RbMnO2 (P-1, No. 2) by r2SCAN+U → elastic stiffness constant C45 -2.8 GPa, elastic stiffness constant C46 0.9 GPa, elastic stiffness constant C56 -1.3 GPa
C7H10O6 (P21, No. 4) by r2SCAN+rVV10 → elastic stiffness constant C44 13.2 GPa, elastic stiffness constant C55 9.9 GPa, elastic stiffness constant C66 10.0 GPa, elastic stiffness constant C15 0.8 GPa, elastic stiffness constant C25 2.8 GPa, elastic stiffness constant C35 8.5 GPa
K3LiIrO4 (C2/c, No. 15) by r²SCAN → elastic stiffness constant C46 -8.5 GPa
Ca2LaRhO6 (P21/c, No. 14) by r²SCAN → elastic stiffness constant C44 43.8 GPa, elastic stiffness constant C55 42.3 GPa, elastic stiffness constant C66 58.7 GPa, elastic stiffness constant C15 0.8 GPa, elastic stiffness constant C25 24.1 GPa, elastic stiffness constant C35 -8.2 GPa
Hf2FeRh (P4/mmm, No. 123) by r²SCAN → elastic stiffness constant C11 250 GPa, elastic stiffness constant C12 144 GPa, elastic stiffness constant C13 123 GPa, elastic stiffness constant C33 268 GPa, elastic stiffness constant C44 63.7 GPa, elastic stiffness constant C66 64.4 GPa
BaTiV2O8 (C2/m) by r²SCAN → elastic stiffness constant C11 63.5 GPa, elastic stiffness constant C12 41.4 GPa, elastic stiffness constant C13 27.7 GPa, elastic stiffness constant C22 167 GPa, elastic stiffness constant C23 54.8 GPa, elastic stiffness constant C33 110 GPa
Y2V2Co15 (R-3m, No. 166) by r²SCAN → elastic stiffness constant C11 266 GPa, elastic stiffness constant C12 119 GPa, elastic stiffness constant C13 104 GPa, elastic stiffness constant C33 286 GPa, elastic stiffness constant C44 60.6 GPa, elastic stiffness constant C14 -0.9 GPa
LaCu6Ge2 (P4/mmm) by r²SCAN → elastic stiffness constant C11 205 GPa, elastic stiffness constant C12 43.2 GPa, elastic stiffness constant C13 88.9 GPa, elastic stiffness constant C33 166 GPa, elastic stiffness constant C44 63.7 GPa, elastic stiffness constant C66 29.3 GPa
La6C3F2 (C2/m) by r²SCAN → elastic stiffness constant C11 129 GPa, elastic stiffness constant C12 42.8 GPa, elastic stiffness constant C13 42.2 GPa, elastic stiffness constant C22 128 GPa, elastic stiffness constant C23 42.1 GPa, elastic stiffness constant C33 85.2 GPa
Co3Al3Si (R-3m, No. 166) by r²SCAN → elastic stiffness constant C11 333 GPa, elastic stiffness constant C12 113 GPa, elastic stiffness constant C13 83.8 GPa, elastic stiffness constant C33 328 GPa, elastic stiffness constant C44 92.0 GPa, elastic stiffness constant C14 24.6 GPa
SrMg4Ni (Pmma) by r²SCAN → elastic stiffness constant C44 30.8 GPa, elastic stiffness constant C55 19.8 GPa, elastic stiffness constant C66 33.3 GPa
Fe2Al (I41/amd, No. 141) by r²SCAN (remark: elastically unstable) → elastic stiffness constant C11 145 GPa, elastic stiffness constant C12 166 GPa, elastic stiffness constant C13 125 GPa, elastic stiffness constant C33 176 GPa, elastic stiffness constant C44 107 GPa, elastic stiffness constant C66 143 GPa